Simulation summary

r²SCAN run on strontium palladium phosphide SrPdP [I4_1md, tetragonal], (100) face, 6.3 Å slab finished: D(E) averaged from about 0.2 eV below to about 0.2 eV above E_F = 0.695 states/eV per atom